the gas-phase ligand exchange Si(CH3)2(OCH3)2 + Al(CH3)3 → Si(CH3)3(OCH3) + Al(CH3O)(CH3)2 | ωB97M-V//ωB97X-D3(BJ) (remark: not checked against measurements) | reaction enthalpy at 298 K -25.4 kJ/mol | Gibbs energy of reaction at 100 °C and 1 bar -28.2 kJ/mol | Gibbs energy of reaction at 200 °C and 1 bar -29.4 kJ/mol | Gibbs energy of reaction at 300 °C and 1 bar -30.7 kJ/mol | Gibbs energy of reaction at 400 °C and 1 bar -32.1 kJ/mol
bimolecular gas-phase exchange GeH<sub>2</sub>(CH<sub>3</sub>)<sub>2</sub> + Al(CH<sub>3</sub>)<sub>3</sub> → GeH(CH<sub>3</sub>)<sub>3</sub> + AlH(CH<sub>3</sub>)<sub>2</sub> | ωB97M-V//ωB97X-D3(BJ) (remark: not checked against measurements) | reaction enthalpy at 298 K 12.4 kJ/mol | Gibbs energy of reaction at 100 °C and 1 bar 12.2 kJ/mol | Gibbs energy of reaction at 200 °C and 1 bar 11.8 kJ/mol | Gibbs energy of reaction at 300 °C and 1 bar 11.3 kJ/mol | Gibbs energy of reaction at 400 °C and 1 bar 10.8 kJ/mol
vapor-phase SiH<sub>2</sub> insertion into a bond of IrH(PF<sub>3</sub>)<sub>4</sub> producing Ir(SiH<sub>3</sub>)(PF<sub>3</sub>)<sub>4</sub> | PW6B95-D3(BJ)//ωB97X-D3(BJ) (remark: the same calculation in ωB97M-V missed its lab check on transition metals' reaction enthalpies) | reaction enthalpy at 298 K -272.1 kJ/mol
gas-phase oxidative addition Rh(C<sub>2</sub>H<sub>4</sub>)<sub>2</sub>(acac) + CH<sub>3</sub>OH → RhH(C<sub>2</sub>H<sub>4</sub>)<sub>2</sub>(CH<sub>3</sub>O)(acac), acac: acetylacetonate | PW6B95-D3(BJ)//ωB97X-D3(BJ) (remark: the same calculation in ωB97M-V missed its lab check on transition metals' reaction enthalpies) | reaction enthalpy at 298 K 101.0 kJ/mol
bimolecular gas-phase exchange RhH<sub>2</sub>Cl + AlH<sub>3</sub> → RhH<sub>3</sub> + AlH<sub>2</sub>Cl | PBE0-D3(BJ)//ωB97X-D3(BJ) (remark: not checked against measurements) | reaction enthalpy at 298 K -127.4 kJ/mol
homogeneous gas-phase protolytic reaction between TaI<sub>5</sub> and PH<sub>3</sub> producing Ta(PH<sub>2</sub>)I<sub>4</sub> and HI | ωB97M-V//ωB97X-D3(BJ) (remark: this method missed its lab check on transition metals' reaction enthalpies) | reaction enthalpy at 298 K 63.2 kJ/mol | Gibbs energy of reaction at 100 °C and 1 bar 60.7 kJ/mol | Gibbs energy of reaction at 200 °C and 1 bar 59.4 kJ/mol | Gibbs energy of reaction at 300 °C and 1 bar 58.0 kJ/mol | Gibbs energy of reaction at 400 °C and 1 bar 56.3 kJ/mol
gas-phase oxidative addition Ru(CH3)Cp(CO) + HBr → RuH(CH3)CpBr(CO) | ωB97M-V//ωB97X-D3(BJ) (remark: this method missed its lab check on transition metals' reaction enthalpies; a species has a lower, rearranged form) | reaction enthalpy at 298 K -117.5 kJ/mol | Gibbs energy of reaction at 100 °C and 1 bar -56.1 kJ/mol | Gibbs energy of reaction at 200 °C and 1 bar -39.5 kJ/mol | Gibbs energy of reaction at 300 °C and 1 bar -23.0 kJ/mol | Gibbs energy of reaction at 400 °C and 1 bar -6.4 kJ/mol
gas-phase protolysis Sc(acac)3 + HCl → Sc(acac)2Cl + Hacac, Hacac: acetylacetone (enol), acac: acetylacetonate | r2SCAN-D4//ωB97X-D3(BJ) (remark: the same calculation in ωB97M-V missed its lab check on transition metals' reaction enthalpies) | reaction enthalpy at 298 K 23.3 kJ/mol